Calculated properties

| Compound | System | Functional | Remark | Zero-point correction to the energy of the molecule beside the bond before it reacts (relative to the free gas and the empty glass) [eV] |
|---|---|---|---|---|
| amorphous-phase Nb2O5 | reaction Nb-O + CH3OH → Nb-OCH3 + H-O of one molecule with one Nb-O bond, attack at the Nb of one NbO7 unit, 2.05 Å bond taken as typical, leaving O shared by 2 Nb with a bridging angle of 110° | r2SCAN+rVV10 | a learned potential made the glass; other bonds change too | 0.11 |